{"compound": "trigonal Mo4S5Se3", "space_group": "P3m1", "system": "(0001) biaxial strain, ε = -1.2%", "method": "GFN1-xTB (tight binding)", "remark": "doubtful: it relaxed to a cell whose proportions differ from the given one's by over 8%", "me* [m_0]": 1.01}
{"compound": "orthorhombic CNTaV", "space_group": "Pmm2", "method": "MACE-MPA-0 (machine-learned potential)", "mean atomic volume [Å³/atom]": 10.1}